Compound, Space group, System, Functional, Principal component of the electric field gradient at the manganese nucleus [10²¹ V/m²], ηQ(Mn), Magnitude of eQV_zz/h for ⁵⁵Mn [MHz], Highest ⁵⁵Mn NQR frequency [MHz]
triclinic Mg7MnScGa8Al7O32, No. 1, element: Mn, r²SCAN, -1.10, 0.39, 8.76, 2.56